formula  system  theory  remark  infrared intensity gained (per cell, as that of one line of the same height) [km/mol]
clean Ge(001)-(2×1) surface  gain peak (mostly the Ge-H stretch of GeH bonded to three Ge) in the infrared difference spectrum (after less before, reacting groups only, field normal to the surface, 20 cm-1 line width) of the step PH3(g) → PH2* + H* (at the two atoms of one dimer (bare Ge and bare Ge)), 2.6 nm² per periodic cell  r²SCAN+rVV10  not checked against measurements; the product may have lower forms  21
alpha-cristobalite SiO2 (101) surface carrying 4.9 × 10¹⁴ single silanols/cm²  gain peak (mostly the bend of OH bonded to Hf and Si) in the infrared difference spectrum (after less before, reacting groups only, field normal to the surface, 20 cm-1 line width) of the step O-HfCl3* + H2Se → O-HfCl2(SeH)* + HCl (earlier: HfCl4 binds at O-H and loses Cl as HCl), 1.6 nm² per periodic cell  r²SCAN+rVV10  not checked against measurements; the product may have lower forms  78
amorphous InGaZnO4 with 6.9 OH per nm²  gain peak (mostly the O-H stretch of hydrogen-bonded OH bonded to two Zn) in the infrared difference spectrum (after less before, reacting groups only, field normal to the surface, 20 cm-1 line width) of the step O-H* + AlMe3 → O-AlMe2* + CH4, 1.2 nm² cell  r²SCAN+rVV10  not checked against measurements; one small patch, and a learned potential made the glass; the product may have lower forms  24
hydroxylated α-Al2O3(0001), with 15.3 bridging OH per nm²  gain peak (mostly the bend of OH bonded to two Al and Ru) in the infrared difference spectrum (after less before, reacting groups only, field normal to the surface, 20 cm-1 line width) of the step Ru(chd)(CO)3 → Ru(chd)(CO)2* + CO (chd = 1,3-cyclohexadiene), 1.4 nm² cell  r²SCAN+rVV10  not checked against measurements; the product may have lower forms  39